Calculations on ordered CaCd$_{0.75}$Hg$_{0.25}$Ge [I$\bar{4}$2m] with PET-OMat-S (machine-learned potential) yield a transverse elastic wave velocity in the polycrystal of 2.130 km s⁻¹ and a θ$_{D}$ from elastic constants of 243.0 K.
Calculations on Ba$_{3}$Sr$_{2}$CaPd$_{3}$Ag$_{3}$ [C2] with r2SCAN yield a transverse elastic wave velocity in the polycrystal of 1.636 km s⁻¹ and a θ$_{D}$ from elastic constants of 174.0 K.
With PET-MAD-S 1.6 (machine-learned potential), we obtain for sodium lithium copper arsenide (Na$_{10}$LiCuAs$_{4}$) [P2/m] a transverse elastic wave velocity in the polycrystal of 1.836 km s⁻¹ and a θ$_{D}$ from elastic constants of 215.9 K.
Calculations on the Dy-Y-Pd-In compound DyY$_{2}$PdIn$_{5}$ [Amm2] with MACE-MPA-0 (machine-learned potential) yield a transverse elastic wave velocity in the polycrystal of 2.062 km s⁻¹ and a θ$_{D}$ from elastic constants of 235.1 K.
With PET-OMat-S (machine-learned potential), we obtain for Ca2Ni6CuAg3 [Imm2] a transverse elastic wave velocity in the polycrystal of 2.652 km s⁻¹ and a θ$_{D}$ from elastic constants of 351.1 K.
With PBEsol, we obtain for Sn$_{3}$TeO$_{4}$Br$_{2}$ [Amm2] a transverse elastic wave velocity in the polycrystal of 2.052 km s⁻¹ and a θ$_{D}$ from elastic constants of 255.5 K.
With MACE-MPA-0 (machine-learned potential), we obtain for Ta5VCrGa [Pmm2] a transverse elastic wave velocity in the polycrystal of 2.086 km s⁻¹ and a θ$_{D}$ from elastic constants of 274.0 K.
Calculations on AgCo$_{4}$MnTe$_{5}$Se$_{3}$ [Cm] with MACE-MPA-0 (machine-learned potential) yield a transverse elastic wave velocity in the polycrystal of 1.930 km s⁻¹ and a θ$_{D}$ from elastic constants of 232.0 K.
With PET-OMat-S (machine-learned potential), we obtain for the W-Ta-Nb-Pt compound W$_{3}$TaNb$_{2}$Pt$_{6}$ [C2/m] a transverse elastic wave velocity in the polycrystal of 2.642 km s⁻¹ and a θ$_{D}$ from elastic constants of 348.1 K.
Calculations on K5H4F [Immm] with PBEsol yield a transverse elastic wave velocity in the polycrystal of 2.679 km s⁻¹ and a θ$_{D}$ from elastic constants of 318.9 K.
Calculations on cesium potassium chromium telluride (Cs$_{2}$KCr$_{3}$Te$_{6}$) [C2/m] with MACE-MPA-0 (machine-learned potential) yield a transverse elastic wave velocity in the polycrystal of 1.963 km s⁻¹ and a θ$_{D}$ from elastic constants of 203.1 K.
Calculations on nickel palladium germanide (NiPd$_{3}$Ge$_{4}$) [Cc] with MACE-MPA-0 (machine-learned potential) yield a transverse elastic wave velocity in the polycrystal of 2.136 km s⁻¹ and a θ$_{D}$ from elastic constants of 284.6 K.
Calculations on the Zr-Fe-Zn compound Zr$_{5}$FeZn$_{4}$ [P4/mmm] with PBEsol yield a transverse elastic wave velocity in the polycrystal of 2.238 km s⁻¹ and a θ$_{D}$ from elastic constants of 289.9 K.
Calculations on the Fe-Cu-Pt-Pd compound FeCu$_{2}$Pt$_{2}$Pd$_{4}$ [Imm2] with EAM (force field) yield a transverse elastic wave velocity in the polycrystal of 2.097 km s⁻¹ and a θ$_{D}$ from elastic constants of 294.5 K.
With vdW-DF2, we obtain for Ca$_{3}$PBrCl$_{2}$ [P4/mmm] a transverse elastic wave velocity in the polycrystal of 3.230 km s⁻¹ and a θ$_{D}$ from elastic constants of 348.8 K.
With PBEsol, we obtain for ordered SrBa$_{1.5}$Ca$_{0.5}$NSb [Fmmm] a transverse elastic wave velocity in the polycrystal of 2.598 km s⁻¹ and a θ$_{D}$ from elastic constants of 278.6 K.